DFT results

Compound & Symmetry & System & Functional & Calculated band gap [eV] \\
\hline
NbTi2SnS8 & C2 & free-standing 2D crystal, 3-layer & HSE06+D3(BJ) & 0.00 \\
Mg2C3 & C2/m & (010) surface, 7.0 Å film & GGA-PBEsol & 1.54 \\